Computed values

According to r²SCAN+U, a random substitutional alloy of Ca₂Ni₀.₂₅Co₀.₇₅WO₆ in No. 14 has an average magnitude of the local Co spin moment (atomic spheres) of 2.61 Bohr magnetons and an average magnitude of the local Ni spin moment (atomic spheres) of 1.71 Bohr magnetons.
According to HSE06 hybrid DFT, a Mg vacancy in monoclinic AgInMg₂Se₄ in No. 8 (site at 0.23 0 0.58, multiplicity 2, Wyckoff letter a) has a (0/-) CTL above the VBM of 0.54 eV, a (0/-) CTL below the CBM of 0.62 eV, a (-/2-) CTL above the VBM of 0.79 eV and a (-/2-) CTL below the CBM of 0.37 eV.
According to r2SCAN meta-GGA, orthorhombic ordered Sn₀.₈₇₅Ge₀.₁₂₅O₂ (110) in No. 71 (terminated by 4 O, with 4 Sn beneath, from the bulk band edges) has an electron affinity of 6.6 eV.
According to r2SCAN meta-GGA, orthorhombic FePTa in No. 62 has a shortest Fe–P bond length of 2.23 Å and a shortest Ta–P bond length of 2.56 Å.
At the r²SCAN with HSE06 band edges level, Ge at the C position in 4H-silicon carbide (2b site (1/3, 2/3, 0.44)) (remark: further charges may be stable) shows a spectral width of the emission at room temperature (e⁻ capture, initial q = +1) of 0.38 eV.
According to r²SCAN+rVV10, the (111) face of tetragonal K₂PdCl₄ (potassium tetrachloropalladate(II)) in No. 123 (Cl-terminated, with K₂PdCl₂ beneath) has a surface formation energy of 0.2 J m-2.
At the r²SCAN with HSE06 band edges level, Cl at the S position in tetragonal Ag₂LiPS₄ in No. 121 shows a (+/0) CTL above the VBM of 1.05 eV, a (+/0) CTL below the CBM of 1.72 eV, a (0/-) CTL above the VBM of 1.24 eV and a (0/-) CTL below the CBM of 1.52 eV.
According to r2SCAN meta-GGA, the (100) surface of ScTiN2 in P4/mmm (ending in half a plane of ScN over TiN) has a surface formation energy of 2.0 J m-2.
According to r2SCAN meta-GGA, cubic AlRhRuZr (111) in No. 216 (terminated by half a layer of Rh, with Al beneath) has an electron work function of 4.8 eV.
According to HSE06 hybrid DFT, a Fe–S defect pair (Fe(Ga)–S(O)) in β-gallium oxide in No. 12 (remark: Fe_Ga–S_O(+4) may not be converged) has a (4+/2+) CTL above the VBM of 1.18 eV and a (4+/2+) CTL below the CBM of 3.01 eV.
According to r²SCAN+rVV10 with HSE06 band edges, interstitial H in tetragonal ThNBr (thorium nitride bromide) in No. 129 has a (+/-) CTL above the VBM of 2.46 eV and a (+/-) CTL below the CBM of 1.17 eV.
According to r²SCAN+rVV10 with HSE06 band edges, S on Bi's site in Bi2Se2S in Pnma (site 4c at 0.01 0.25 0.17, in the growth that favours it most) has a formation energy with the Fermi level at midgap of 0.79 eV.
At the r²SCAN with HSE06 band edges level, Sn at the In position in Ruddlesden–Popper BaIn₂La₂O₇ (under the most favorable growth conditions for the defect) (remark: further charges may be stable) shows a formation energy with the Fermi level at midgap of -0.29 eV.
According to r²SCAN with HSE06 band edges, S vacancy in Cd3ZnS4 in P-43m has a (2+/0) CTL above the VBM of 1.20 eV and a (2+/0) CTL below the CBM of 1.13 eV.
According to r2SCAN meta-GGA, cubic Cr₄GaNiSe₈ (100) in No. 216 (terminated by half a layer of Ni, with Cr₂Se₄ beneath) has an electron work function of 5.1 eV.
At the r²SCAN with HSE06 band edges level, a Sc vacancy in xenotime-type scandium arsenate (remark: further charges may be stable) shows a ZPL energy for electron capture by the -2 charge state of 3.99 eV, a reorganisation energy λ for electron capture by a centre of charge -2 of 1.17 eV, an average phonon energy for electron capture in charge state -2 of 64 meV, a lower-bound estimate of the Huang–Rhys parameter S for electron trapping in charge state -2 of 18.5, a classical NMP barrier (e⁻ capture, initial charge state -2) of 1.69 eV and an E_em (radiative e⁻ capture, initial charge -2) of 2.82 eV.
At the r2SCAN meta-GGA level, LuRh₂ Laves phase (100) (Lu-terminated, with 2 Rh beneath and, on the other side, terminated by 2 Rh, with Lu beneath) shows an average surface energy of the two slab faces of 2.12 J m-2 and an azimuthally averaged mean surface stress (tensile > 0) of 2.1 N/m.
At the r2SCAN meta-GGA level, N at the O position in α-alumina shows a (3+/2+) CTL above the VBM of -0.07 eV, a (2+/+) CTL above the VBM of 0.10 eV, a (+/0) CTL above the VBM of 0.53 eV and a (0/-) CTL above the VBM of 2.23 eV.
According to HSE06 hybrid DFT, the (310) surface of Mg3ZnO4 in Pm-3m (ending in half a plane of Mg2O2 over MgZnO2, from the bulk band edges) has an electron affinity of 1.1 eV.
According to r2SCAN meta-GGA, monoclinic NiPd₃Si₄ (100) in No. 11 (terminated by half a layer of Si, with Si, Si and Ni₂Pd₂ beneath) has an electron work function of 4.8 eV.
According to r2SCAN meta-GGA, rhombohedral B₆Ba₇NbO₁₈ (3-2-12) in No. 148 (O-terminated, with 2 O beneath) has a surface formation energy of 0.7 J m-2.
At the r²SCAN+rVV10 with HSE06 band edges level, Se vacancy in Mg3ZnSe4 in P-43m (in the growth that favours it most) (remark: further charges may be stable) shows a formation energy with the Fermi level at midgap of 2.42 eV.
According to r2SCAN meta-GGA, the (10-11) surface of Fe3Al13 in R3c (ending in 3 Al over Fe) has an electron work function of 4.3 eV.
According to r²SCAN+rVV10 with HSE06 band edges, F on O's site in C5H5AgClN3O3 in P21212 (site 4c at 0.13 0.4 0.53) has a (+/0) CTL above the VBM of 0.24 eV, a (+/0) CTL below the CBM of 3.48 eV, a (0/-) CTL above the VBM of 1.23 eV and a (0/-) CTL below the CBM of 2.49 eV.